First-principles data

CsCl-type NiAl Σ9 (221)[1-10] symmetric tilt grain boundary with interstitial C, 1.35 at/nm² of solute
functional: RPBE
remark: not checked against measurements; a lower structure may exist
segregation energy relative to the equivalent site in bulk NiAl (negative if bound), most stable site: -0.98 eV